Q: What does HSE06 ΔSCF on r2SCAN+rVV10 geometries give for a C atom (in C8H14HfNO; bonded to 3 H and N; one of 2 alike) of the adsorbed product of the step O-Hf(C5H5)(NMe2)2* + MeOH → O-Hf(C5H5)(NMe2)(OMe)* + HNMe2 (earlier: HfCp(NMe2)3 binds at O-H and loses NMe2 as HNMe2) on low-cristobalite SiO2 (101) facet terminated by single silanols at 4.9/nm² (coverage 0.61 per nm²) (remark: not checked against measurements; the product may have lower forms)?
A: The C 1s BE shift with respect to C attached to 3 H and one N in the free CpHf(NMe2)3 molecule is 0.14 eV.